DFT results

transition-state theory on r2SCAN+rVV10 predicts that the reaction O-H* + HfCl4 → O-HfCl3* + HCl at a full inhibitor layer of FC6H4NH2 (bound by FC6H4NH2 + OH* → C6H5NF* + H2O; 3.3 per nm²), less one molecule per cell, on amorphous HfO2 with 6.7 OH per nm² (1.19 nm² cell, gas at 10 Pa) (remark: not checked against measurements; one patch of a glass that a learned potential made; with estimated vibrations) has a log₁₀ of the net reaction rate per surface site (s⁻¹) at 150 °C, side reactions ignored of -7.4, a log₁₀ of the net reaction rate per surface site (s⁻¹) at 250 °C, side reactions ignored of -3.5 and a log₁₀ of the net reaction rate per surface site (s⁻¹) at 350 °C, side reactions ignored of -0.8.